Li4Ge7O16 [R-3m, No. 166]; DFT-PBEsol; heat of formation -1.85 eV per atom
NpCm2O5 [R-3m, No. 166]; DFT-r2SCAN; heat of formation -3.56 eV per atom
CdF2 [R-3m]; r²SCAN+rVV10; heat of formation -2.44 eV per atom; vs experiment: CdF2 (Fm-3m): formation enthalpy = -700.4 kJ/mol (298 K, fluorine bomb calorimetry)
Ra2SrUO6 [R-3, No. 148]; DFT-r2SCAN; heat of formation -3.28 eV per atom
Pa3Pt2Si4 [P-62m, No. 189]; DFT-r2SCAN; heat of formation -0.90 eV per atom
LaCoSi [I41md], no spin; DFT-r2SCAN; heat of formation -0.48 eV per atom
Cs3Bi2Br9 perovskite; DFT-PBE; heat of formation -1.27 eV per atom
ZnFe(CO3)2 [R-3, No. 148]; r²SCAN+U; heat of formation -1.64 eV per atom
Os8Al9 [I4/mmm]; DFT-r2SCAN; heat of formation -0.47 eV per atom
NbRh [Pmma, No. 51]; DFT-r2SCAN; heat of formation -0.45 eV per atom
ThV2O6 [C2/m, No. 12]; DFT-r2SCAN; heat of formation -3.10 eV per atom
Sc2RhSi2 [Immm, No. 71]; DFT-r2SCAN; heat of formation -0.99 eV per atom
Mg3Si4O10(OH)2 [P-1, No. 2]; r²SCAN+rVV10; heat of formation -2.84 eV per atom; vs experiment: formation enthalpy = -5897.9 kJ/mol (talc, 298 K, synthetic sample, drop solution calorimetry)
Hf2MnFe3 [P6_3/mmc, No. 194]; DFT-r2SCAN; heat of formation -0.21 eV per atom
S2Cl2·H2O [P2_1, No. 4]; r²SCAN+D4; heat of formation -0.57 eV per atom
BaGd2CoO5 [Immm, No. 71]; r²SCAN+U; heat of formation -3.07 eV per atom
ordered Cs0.5Rb0.5Au [Fm-3m, No. 225]; DFT-PBE; heat of formation -0.29 eV per atom
EuGaCl3 [Cmcm]; r²SCAN+rVV10; heat of formation -1.95 eV per atom
AuNbS2 [P6_3/mmc, No. 194]; DFT-r2SCAN; heat of formation -0.95 eV per atom
V4C3 [C2/c, No. 15]; DFT-r2SCAN; heat of formation -0.64 eV per atom
Rb2Au2Si [Fd-3m, No. 227]; DFT-PBE; heat of formation -0.17 eV per atom
AlHTe [P2_13, No. 198]; DFT-r2SCAN; heat of formation -0.28 eV per atom
KLaTe4 [P4/nbm, No. 125]; r²SCAN+rVV10; heat of formation -1.19 eV per atom
Y2BiO3Br3 [P21/m]; r²SCAN+rVV10; heat of formation -2.62 eV per atom